First-principles data

According to ωB97M-V//r²SCAN+rVV10, tricarbonyl(trimethylenemethane)ruthenium adsorbed on a full inhibitor layer of benzotriazole (bound by benzotriazole + OH* → C6H4N3* + H2O; 2.1 per nm²), less one molecule per cell, on amorphous SiO2 with 4.1 OH per nm² (1.45 nm² cell) (remark: not checked against measurements; one patch of a glass that a learned potential made; the reference layer relaxed to a lower form; the slab has a lower form) has an energy change on adsorption of the intact molecule (negative if bound) of -0.80 eV. At the HSE06-D3(BJ)//r²SCAN+rVV10 level, (tert-butyl)(dimethylamino)dimethylsilane adsorbed on a-HfO₂ slab with 6.7 surface OH per nm² (1.19 nm² cell) (remark: not checked against measurements; one patch of a glass that a learned potential made) shows an energy change on adsorption of the intact molecule (negative if bound) of -1.33 eV. According to HSE06-D3(BJ)//r²SCAN+rVV10, MoCl5 adsorbed on a full inhibitor layer of ethanol (bound by EtOH + OH* → C2H5O* + H2O; 5.4 per nm²), less one molecule per cell, on a-Al₂O₃ slab with 7.2 surface OH per nm² (1.11 nm² cell) (remark: not checked against measurements; one patch of a glass that a learned potential made; the slab has a lower form) has an energy change on adsorption of the intact molecule (negative if bound) of -0.96 eV. At the r²SCAN+rVV10 level, AlCl3 adsorbed on clean tungsten (110) surface (1.13 nm² cell) shows an energy change on adsorption of the intact molecule (negative if bound) of -2.72 eV. At the rev-vdW-DF2//r²SCAN+rVV10 level, bis(ethylcyclopentadienyl)ruthenium adsorbed on a full inhibitor layer of pyrrole (bound by pyrrole → C4H4N* + ½ H2; 3.9 per nm²), less one molecule per cell, on TiN (100), bare (1.78 nm² cell) (remark: not checked against measurements; its electronic state is in doubt; the adsorbed precursor has a lower state, perhaps behind a barrier; the inhibitors move aside, over an unknown barrier) shows an energy change on adsorption of the intact molecule (negative if bound) of -0.94 eV. According to rev-vdW-DF2//r²SCAN+rVV10, trimethylaluminium adsorbed on clean molybdenum (110) surface (1.12 nm² cell) (remark: this method missed its lab check on desorption; a lower, reacted state exists) has an energy change on adsorption of the intact molecule (negative if bound) of -1.85 eV. At the optB88-vdW//r²SCAN+rVV10 level, bis(ethylcyclopentadienyl)ruthenium adsorbed on a full inhibitor layer of acetic acid (bound by AcOH + OH* → C2H3O2* + H2O; 3.9 per nm²) on a-Ta₂O₅ slab with 4.7 surface OH per nm² (1.27 nm² cell) (remark: not checked against measurements; one patch of a glass that a learned potential made; the slab has a lower form) shows an energy change on adsorption of the intact molecule (negative if bound) of -1.09 eV. At the rev-vdW-DF2//r²SCAN+rVV10 level, MoCl5 adsorbed on a full inhibitor layer of pyridine (bound by pyridine → pyridine*; 2.5 per nm²), less one molecule per cell, on clean ruthenium (0001) surface (1.57 nm² cell) (remark: not checked against measurements) shows an energy change on adsorption of the intact molecule (negative if bound) of -5.21 eV. According to HSE06-D3(BJ)//r²SCAN+rVV10, tricarbonyl(trimethylenemethane)ruthenium adsorbed on a full inhibitor layer of (dimethylamino)trimethylsilane (bound by SiMe3(NMe2) + H* → SiC3H9* + C2H7N; 2.5 per nm²), less one molecule per cell, on amorphous Si₂N₂O slab bearing NH₂ (1.7 nm⁻²), OH (3.4 nm⁻²) and NH (3.4 nm⁻²) (1.18 nm² cell) (remark: not checked against measurements; one patch of a glass that a learned potential made; the slab has a lower form) has an energy change on adsorption of the intact molecule (negative if bound) of -0.64 eV. At the HSE06-D3(BJ)//r²SCAN+rVV10 level, HfCl4 adsorbed on a full inhibitor layer of benzotriazole (bound by benzotriazole + NH2* → C6H4N3* + NH3; 3.4 per nm²), less one molecule per cell, on a-Si₃N₄ with an areal density of 4.3 per nm² for NH₂ and 4.3 per nm² for NH (1.16 nm² cell) (remark: not checked against measurements; one patch of a glass that a learned potential made; the slab has a lower form) shows an energy change on adsorption of the intact molecule (negative if bound) of -1.55 eV. According to optB88-vdW//r²SCAN+rVV10, tricarbonyl(trimethylenemethane)ruthenium adsorbed on a full inhibitor layer of trimethoxy(propyl)silane (bound by Si(nPr)(OMe)3 → SiC5H13O2* + CH3O*; 1.3 per nm²) on bare C54-phase TiSi₂(001) (1.57 nm² cell) (remark: not checked against measurements; the slab has a lower form) has an energy change on adsorption of the intact molecule (negative if bound) of -0.89 eV. According to RPBE//r²SCAN+rVV10, MoF6 adsorbed on clean copper (111) surface (0.88 nm² cell) (remark: not checked against measurements) has an energy change on adsorption of the intact molecule (negative if bound) of 0.02 eV. At the r²SCAN+rVV10 level, HfCl4 adsorbed on a full inhibitor layer of butanethiol (bound by BuSH + OH* → C4H9S* + H2O; 5.6 per nm²), less one molecule per cell, on native copper oxide modeled as Cu₂O(100) with 5.6 bridging OH nm⁻² (1.43 nm² cell) (remark: not checked against measurements) shows an energy change on adsorption of the intact molecule (negative if bound) of -0.41 eV.